bond cleavage in CH3OH* yielding CH3O* and H* on the (111) facet of Rh after preadsorption of 1.9 C5H4Et per nm², 1.57 nm² cell by optB88-vdW//rev-vdW-DF2 (remark: the same calculation in rev-vdW-DF2 missed its lab check on clean surfaces' barriers; it binds differently on the clean surface; the clean surface's cell may differ in width) -> energy of the transition state less that on the clean surface, both relative to the gas -0.05 eV
polar Pca2₁ phase of HfO2 with 6.25 cat.% Er and compensating vacancies on 1.56% of O sites, (111) film at 0% biaxial strain, one quasi-random Hf30Er2O63 cell, uniform polarization reversal with the polar and spacer layers swapping roles by r²SCAN+rVV10 (remark: 4f levels left out) -> volume per cation site (at the transition state) 33.34 Å³, computed band gap (at the transition state) 4.29 eV
fluorinated anatase TiO2(101), with 10.3 F per nm², reaction Ti* + 4 F* + 3 HNMe2(g) → Ti vacancy + TiF(NMe2)3(g) + 3 HF(g) at a top Ti atom (originally bonded to 4 O and 2 F), 1.16 nm² cell by r²SCAN+rVV10 (remark: this method missed its lab check on which materials etch) -> overall reaction energy per atom removed 6.46 eV
YF3(010), ligand transfer F* + TiCl4 → Cl* + TiFCl3, which hands Cl to a top Y atom (originally bonded to 8 F), 1.66 nm² cell by ωB97M-V//r²SCAN+rVV10 (remark: r2SCAN+rVV10 missed its lab check on barriers; a higher saddle may lie on the way; a lower path may exist; a more strongly bound state lies off this path; the saddle may be that of another motion) -> overall barrier (largest rise from any state to a later one, desorption included) 1.08 eV
ZB GaN:Mg (Mg on 18.8% of cation sites, compensating V_N on 6.25% of N sites), stress-free, one quasi-random Ga39Mg9N45 cell by r²SCAN+rVV10 -> effective coordination number of Ga 3.8, mean bond length of Ga 1.939 Å, effective coordination number of Mg 3.3, mean bond length of Mg 2.006 Å, effective coordination number of N 3.9, mean bond length of N 1.949 Å
abstraction reaction Ru(cymene)(chd) + CH3 -> Ru(cyclo[C(C(CH3)2)CHCHC(CH3)CHCH])(chd) + CH4 (gas phase), chd: 1,3-cyclohexadiene, cymene: p-cymene by r²SCAN-D4//ωB97X-D3(BJ) (remark: the same calculation in ωB97M-V missed its lab check on activation energies) -> activation enthalpy at 298 K (from separated reactants, doublet path) 13.4 kJ/mol
CH3O adsorbed on Ru(10-15) precovered with 1.2 dmpd per nm², 1.69 nm² cell, dmpd: 2,4-dimethylpentadienyl by RPBE//rev-vdW-DF2 (remark: the same calculation in rev-vdW-DF2 missed its lab check on clean surfaces) -> formation energy (against CH4(g), H2O(g) and H2(g)) 0.84 eV
wurtzite ZnO, substitutional ruthenium impurity at the zinc site (RuZn), net spin 5 μB at charge +1 and 4 μB at charge 0 by DFT-r2SCAN (remark: one charge would lose its carrier to a band; the carrier changes its orbital on the way; from an extrapolated curve; such barriers missed their lab check, and real ones can be far lower) -> classical capture barrier from the configuration-coordinate curves (electron capture at charge +1) 0.34 eV, Marcus capture barrier (electron capture at charge +1) 0.33 eV, Marcus capture barrier (hole capture at charge 0) 0.13 eV
an O vacancy near the interface of amorphous SiO2 on β-Ga2O3(-201), 3.8 Å into the β-Ga2O3 from interface 2, at a site bonded to 3 Ga by DFT-r2SCAN (remark: one site in one model; the same calculation in HSE06 missed its lab check) -> effective correlation energy U (charge +1) -0.61 eV
ZrPbO3 (Pbam), substitutional molybdenum impurity at the lead site (MoPb), on the 4h site with 8 O neighbours at a mean 2.73 Å by DFT-HSE06 (remark: this charge state isn't settled) -> distance from the Mo atom to its nearest neighbour, O (charge +1) 1.99 Å, displacement of the Mo atom from the lattice site (charge +1) 0.69 Å, distance from the Mo atom to its nearest neighbour, O (charge 0) 2.08 Å, displacement of the Mo atom from the lattice site (charge 0) 1.23 Å, distance from the Mo atom to its nearest neighbour, O (charge -1) 2.07 Å, displacement of the Mo atom from the lattice site (charge -1) 1.26 Å
adsorbate-free hexagonal La2O3(0001), etch step *OH + *OH → *O + H2O(g) (H2O forming from OH and a neighbouring OH; once the site has reacted with 2 HCl), 1.20 nm² cell by HSE06-D3(BJ)//r²SCAN+rVV10 (remark: not checked against measurements; other bonds change too; the initial surface may have a lower form) -> activation barrier 0.96 eV, reverse barrier (from the adsorbed products) 0.28 eV, overall barrier (largest rise from any state to a later one, desorption included) 1.41 eV
the gas-phase dissociation VCl3(OtBu)⁻ → VCl2(OtBu) + Cl⁻ by ωB97M-V//ωB97X-D3(BJ) (remark: not checked against measurements) -> dissociation energy at 0 K 2.85 eV
zircon-type HfSiO4, titanium–hydrogen defect pair (Ti_Hf–H_i), charge 0, spin 1/2, about C1 symmetry, nucleus: O with 1 Si at 1.62 Å, 1 Ti at 2.14 Å and 1 Hf at 2.23 Å, 2.14 Å from the atom with the most spin by r²SCAN on HSE06 geometries (remark: in a test radical the isotropic part was over 25% off the all-electron value) -> isotropic ¹⁷O hyperfine coupling a 1.44 MHz, axial ¹⁷O hyperfine coupling b (A∥ = a + 2b) -1.73 MHz
a-InGaZnO (In:Ga:Zn = 1:3:2), O atom (bonded to 1 Ga and 2 Zn; 3.44 Å from the defect) at an O vacancy with one H 3.6 Å away (charge -1; as H on metal; the missing O was bonded to 1 Ga and 3 Zn; the metals nearest to the vacant site are Zn at 1.2 Å, Ga at 1.6 Å, Zn at 2.4 Å, Ga at 3.0 Å and Ga at 3.5 Å) by DFT-r2SCAN (remark: not checked against measurements; a learned potential made the glass; metals trap two of the electrons, and in HSE06 such forms are almost never as stable as charge +1; without the cell's charged background, about 0.2 eV higher per unit of positive charge; with the core hole its sign may differ) -> initial-state O 1s binding-energy shift (relative to its element's mean in the defect-free film) -0.28 eV, initial-state O 1s binding-energy shift (relative to the same atom without the defect) -0.09 eV
2H-AlN, zirconium–hydrogen defect pair (Zr_Al–H_i), charge -1, Cs symmetry, local vibrational mode: the highest of 3, mainly a stretch of Zr-H by PBEsol at r²SCAN's lattice -> harmonic wavenumber 1820 cm-1
Si(100)-(2×1), with one Br on each dimer atom, one impact of a neutral 25 eV Ne atom, incident along the normal, aimed at a point 0.1 Å from the highest Si atom, on a line that passes 0.77 Å from Br 2.1 Å above the top and 0.10 Å from Si at the top, slab at 0 K by PBEsol on r²SCAN geometries (remark: not checked against measurements; one trajectory, not a mean) -> lasting energy change (of the relaxed slab and whatever left it, at rest, over the untouched slab and the free projectile) 2.60 eV
(-111) facet of monoclinic HfO2 hydroxylated to 2.3 terminal and 2.3 bridging OH sites per nm², band of the bend of OH bonded to Hf (one mode per cell) at the reacting site before the step O-H* + TaCl5 → O-TaCl4* + HCl, 1.3 nm² cell by r²SCAN+rVV10 (remark: such values missed their lab check in r2SCAN+rVV10) -> harmonic wavenumber 693 cm-1
unsupported (100) thin film of β-phase (C2/m) Ga2O3 with a thickness of 6 cation layers, indexed on a 12.2 × 3.0 × 5.8 Å cell, 2×1 cell, bare, doped with 1 Al for Ga per 35 Å² cell, dopants in the outermost cation layer by one-shot HSE06 on r²SCAN+rVV10 orbitals and geometries (remark: not checked against measurements; the k-mesh can miss a band edge) -> ionisation energy (face near the dopants) 8.13 eV, ionisation energy (far face) 8.18 eV, electron affinity (face near the dopants) 4.03 eV, electron affinity (far face) 4.08 eV, computed band gap (counting any surface states) 4.10 eV
Pt2Si (I4/mmm), free-standing wire, 0.45 nm across and running along [100],, 4 atoms per repeat, as Pt2Si2, 300 K, current along the wire by DFT-r2SCAN (remark: not checked against measurements) -> ballistic conductance (Fermi level shifted by -0.2 eV) 2.14 G₀, ballistic conductance (Fermi level shifted by -0.1 eV) 1.74 G₀, ballistic conductance (Fermi level shifted by +0.1 eV) 1.87 G₀, ballistic conductance (Fermi level shifted by +0.2 eV) 1.99 G₀
gas-phase reaction Pt(C5Me5)Me3 → PtMe3 + C5Me5 by a collision-limit estimate on ωB97M-V//PBE0-D3(BJ) (remark: not checked against measurements) -> log10 of an upper bound on the high-pressure rate constant in s⁻¹ (200 °C) -13.9, log10 of an upper bound on the high-pressure rate constant in s⁻¹ (300 °C) -7.9, log10 of an upper bound on the high-pressure rate constant in s⁻¹ (400 °C) -3.7
atomic hydrogen on Mo(111), the most weakly bound atom of an adsorbed layer of 15.5 H atoms/nm² (8 per cell), with the others left on the surface, most stable site by rev-vdW-DF2 -> height of H above the clean surface's top atoms 1.02 Å, distance from H to the nearest Mo 1.86 Å, distance from H to the nearest H 2.07 Å, distance from H to the nearest other H of the layer 2.07 Å, Bader charge of H -0.36 e
Ni (Fm-3m), in shear on (111) along [-1-12], other stresses relaxed by DFT-r2SCAN -> true shear stress (at 1.4% shear strain) 1.27 GPa, true shear stress (at 3.5% shear strain) 3.24 GPa, true shear stress (at 7% shear strain) 6.82 GPa, true shear stress (at 10.5% shear strain) 10.3 GPa, true shear stress (at 14% shear strain) 13.5 GPa
clean platinum (111) surface, ordered monolayer of the carboxylic acid C13H10O2 (R-COOH → RCOO* + ½ H2, R = biphenyl-4-yl) by rev-vdW-DF2 (remark: not checked against measurements; a small difference, which magnifies errors) -> reaction energy per added molecule (on going from 3.75 to 4.28 per nm², negative if favourable) -1.6 eV, reaction energy per added molecule (on going from 4.28 to 5.00 per nm², negative if favourable) -0.9 eV
Hf_Si near the o-Hf0.5Zr0.5O2(100)/a-SiO2 interface, 1.2 Å into the amorphous SiO2 from interface 2, at a site bonded to 4 O by DFT-HSE06 (remark: one site in one model; its rebonding leaves an atom further out short of a bond; involves a charge at which the stack's own anions bond to each other; this method missed its lab check) -> transition level above valence band of orthorhombic Hf0.5Zr0.5O2 (+2/0) 1.14 eV, transition level below conduction band of orthorhombic Hf0.5Zr0.5O2 (+2/0) 4.43 eV, transition level above valence band of amorphous SiO2 (+2/0) 1.62 eV, transition level below conduction band of amorphous SiO2 (+2/0) 5.85 eV
ZnTe (space group F-43m) doped with 5.6×10²⁰ cm⁻³ Na occupying 3.12% of the Zn sublattice, periodic array of neutral dopants, at the undoped r2SCAN+rVV10 lattice, no spin-orbit coupling by DFT-r2SCAN (remark: not checked against measurements) -> dopant scattering potential for holes (rms matrix element times cell volume, between states 0.52 Å⁻¹ apart and 0.21 eV from the band edge) 63 eV Å³
decomposition of AlH(CH3)2* to Al(CH3)2* + H* over Al/Sc-terminated Al3Sc(111) in the presence of preadsorbed atomic chlorine (8.6 atoms/nm²), 1.16 nm² cell by harmonic transition-state theory on r²SCAN+rVV10//rev-vdW-DF2 (remark: the same calculation in rev-vdW-DF2 missed its lab check on clean surfaces' barriers; the saddle has no imaginary mode on a rigid slab; the layer rearranges into a higher form than its reference, and a lower one may exist; any barrier to entering the layer is left out) -> log10 of the reaction probability per collision from the gas (300 °C, if the layer doesn't block it) 0.0
β-Ga2O3 (C2/m), titanium–hydrogen defect pair (Ti_Ga–H_i), charge +1, spin 1/2, on the Ga site with 6 O at a mean 2.00 Å, about C1 symmetry, nucleus: Ga with 4 O at 1.83 to 1.86 Å, 3.33 Å from the atom with the most spin by PBEsol on HSE06 geometries (remark: the sign means little, as η is near 1) -> quadrupole coupling eQVzz/h of ⁶⁹Ga -13.8 MHz
ordered Mg0.75Cd0.25Te (P-43m), substitutional chromium impurity at the magnesium site (CrMg), an ordered alloy by r²SCAN+rVV10 with HSE06 band edges (remark: such peaks were too low in GaN; this method missed its lab check on levels) -> emission peak if radiative (hole capture at charge -1) 1.67 eV
hexagonal GaN, substitutional calcium impurity at the gallium site (CaGa), charge +1, spin 1, about Cs symmetry, nucleus: Ga with 4 N at 1.93 to 1.95 Å, 4.68 Å from the atom with the most spin, mean of 2 alike by DFT-HSE06 -> net spin on the atom (in its Voronoi cell) 0.003 electrons, net p spin on the atom (in its PAW sphere) 0.004 electrons, net d spin on the atom (in its PAW sphere) 0.002 electrons
MgSiO3 in the amorphous state, reaction Mg-O + NH3 → Mg-NH2 + H-O of one molecule with one Mg-O bond, at one 1.91 Å bond picked for a low transition state, with the attacked Mg bonded to 5 O, and the leaving O to 1 Si and 2 Mg at angles of 88° and 170° to the bond by r²SCAN+rVV10 (remark: barely checked against measurements; a learned potential made the glass; other bonds change too; probably about 0.2 eV too low, to judge by coupled cluster on molecules; the search is unsure in glasses with a metal; includes the molecule's move from another atom, where it may react more easily; the attacked bond doesn't fully break) -> activation barrier (from the molecule's lowest state beside the bond) 1.20 eV
SiI3* dissociation to SiI2* and I* on Mo/Si-terminated t-MoSi2(110) by rev-vdW-DF2 (remark: not checked against measurements) -> reaction energy (each species adsorbed separately) -0.27 eV
Mn(NH3)5(H2O)³⁺ (aq), octahedral, quintet by B3LYP-D4/C-PCM with no outer waters -> shortest bond length from Mn to ammonia 2.044 Å, longest bond length from Mn to ammonia 2.243 Å, bond length from Mn to water 2.294 Å